At the DFT (r2SCAN) level, an O atom (bonded to 1 Ga and 3 Zn; 3.91 Å from the defect) at an O vacancy (charge +2; the missing O was bonded to 1 In, 1 Ga and 1 Zn; nearest metals Ga at 2.0 Å, Zn at 2.1 Å, In at 2.3 Å, Ga at 2.6 Å and Ga at 3.3 Å) in InGaZnO4 in a low-density amorphous state at 5.53 g/cm³ (remark: not checked against measurements; a learned potential made the glass; includes a lasting rearrangement of the glass; without the cell's charged background, about 0.2 eV higher per unit of positive charge; with the core hole its sign may differ) shows an initial-state O 1s binding energy relative to the average for oxygen in the defect-free film of 0.05 eV and an initial-state oxygen 1s core-electron binding energy minus that of the same atom without the defect of -0.03 eV.